First-principles data

Formula & Symmetry & Theory & V/N [Å³/atom] \\
\hline
LaRh$_2$Ga & Pmmn, no. 59 & r2SCAN meta-GGA & 19.4 \\